- CdSiN2 (I-42d), (101) surface, ending in half a plane of N over Cd, from the bulk band edges: r2SCAN valence band maximum below the vacuum level 5.04 eV
- Rb₂SrThS₄ (P2/m, no. 10), Li replacing Sr (LiSr): HSE06 (3+/1+) transition level above the valence band 0.44 eV, (3+/1+) transition level below the conduction band 2.76 eV, (1+/1-) transition level above the valence band 1.08 eV, (1+/1-) transition level below the conduction band 2.12 eV
- Co₃Ni₇ (010) surface (C2/m, no. 12), terminated by Co₃Ni₇ over Co₃Ni₇: r2SCAN mean in-plane tensile surface stress 2.3 N/m
- CuPdRhS₄ (101) surface (Imma, no. 74), terminated by a half layer of Rh over Cu: r2SCAN out-of-plane displacement of outer rhodium atoms (positive away from the slab centre) -0.23 Å
- NbS2 (R3m), layer: kind 2 of 3: r2SCAN+rVV10 geometric thickness of one layer (without vdW radii) 3.05 Å, interlayer distance in the bulk crystal 6.01 Å, d_min (interlayer, atom to atom) 3.46 Å
- BABF (P6̄2c, no. 190), O-on-F antisite defect (OF): r2SCAN with HSE06 band edges luminescence band width at room temperature for capture of an electron by the defect with charge 0 0.83 eV
- PtAu(SO4)2 (C2/m), (10-1) surface, ending in O over 3 O, from the bulk band edges: r2SCAN electron affinity χ 6.67 eV
- ScCrN₂ (101̄1) surface (R3̄m, no. 166), terminated by a half layer of Cr over N, from the bulk band edges: r2SCAN valence band maximum below the vacuum level 4.17 eV
- KSi₂P₃ (111̄) surface (C2/c, no. 15), terminated by 2 P over Si and 2 P: r2SCAN γ_surf 0.71 J m-2
- CaLaGa₃S₇ (P2₁, no. 4), Y replacing Ca (YCa), in the growth that favours it most: r2SCAN with HSE06 band edges formation energy (charge +1, Fermi level at VBM) -1.59 eV, formation energy (charge 0, Fermi level at VBM) 1.46 eV, formation energy (charge -1, Fermi level at VBM) 3.85 eV
- Y3TaO7 (Cmcm), O vacancy, site 16h at 0.2 0.38 0.53: r2SCAN with HSE06 band edges (remark: The perfect crystal gains by a distortion that a defect or a carrier set off in another calculation, so it is probably unstable at 0 K, and these numbers are for the undistorted form) (2+/0) transition level above the valence band 3.92 eV, (2+/0) transition level below the conduction band 1.21 eV, (0/1-) acceptor level above the valence band 4.09 eV, (0/1-) acceptor level below the conduction band 1.03 eV, (1-/2-) double acceptor level above the valence band 4.20 eV, (1-/2-) double acceptor level below the conduction band 0.92 eV
- AlSiO3 (P-31m), interstitial H: HSE06 (1+/1-) transition level above the valence band 3.73 eV, (1+/1-) transition level below the conduction band 3.08 eV